Within vdW-DF-cx, ordered NbSBr0.5Cl0.5 (P3m1) is found to have a magnetic moment of 0.0 Bohr magnetons per atom.